First-principles data

| Formula | System | Theory | Remark | Harmonic ν_max of H [cm⁻¹] | net Bader charge of H [e] |
|---|---|---|---|---|---|
| H_i in a-In-Ga-Zn-O (In:Ga:Zn = 2:3:1) | q = -1, H–In = 1.92 and 1.92 Å, nearest O at 2.51 Å from H | r2SCAN | a learned potential made the glass; this method's wavenumbers just missed their lab check | 1477 | -0.47 |